First-principles data

1. 4H-CSi (P6<sub>3</sub>mc, hexagonal), (P<sub>C</sub> + V<sub>Si</sub>) complex, C at the h site, Si at the k site, total moment 1 μB for q = -2 and 0 μB for q = -3, metastable geometry for q = -3: HSE06 (remark: the same atoms are lower as another defect) triple acceptor level (-2/-3) above E<sub>v</sub> 2.82 eV, triple acceptor level (-2/-3) below E<sub>c</sub> 0.33 eV
2. gas-phase reaction PH2(NEtMe) → PH3 + MeN=CHMe: ωB97M-V//PBE0-D3(BJ) (remark: not checked against measurements) single-step enthalpy barrier at 298 K 335.6 kJ/mol, one-step free-energy barrier, ΔG‡, at T = 298 K and p = 1 bar 337 kJ/mol, one-step free-energy barrier, ΔG‡, at T = 500 K and p = 1 bar 338 kJ/mol, one-step free-energy barrier, ΔG‡, at T = 700 K and p = 1 bar 338 kJ/mol
3. the reaction CH3CH(CH3)CH(CH3)CH3* → CH3CH(CH3)C(CH3)CH3* + H* on Ru(10-11): harmonic transition-state theory on RPBE//rev-vdW-DF2 log10 of the reverse rate constant in s⁻¹ at 300 °C, per site at unit coverages 7.9, log10 of the reactive uptake coefficient per gas-surface collision at T = 300 °C -15.5
4. (010) surface of fluorinated β-Ga<sub>2</sub>O<sub>3</sub>, 11.6 F atoms/nm², reaction Ga(tfac)2* + F* → Ga vacancy + GaF(tfac)2(g) (tfac = trifluoroacetylacetonate) at a top Ga atom (originally bonded to 3 F and 2 O), surface area of 1.37 nm² per cell: rev-vdW-DF2//r2SCAN+rVV10 (remark: not checked against measurements; a state may be metastable; the surface is metastable, as it has a lower form) E<sub>des</sub>(etch product) 3.41 eV